Calculated properties

Compound, System, Method, Remark, Work function [eV]
InBiPBr, "ultrathin sheet, bilayer, 180° twist, Bi on top of P", HSE, doubtful: this k-mesh is coarse for a metal, 5.33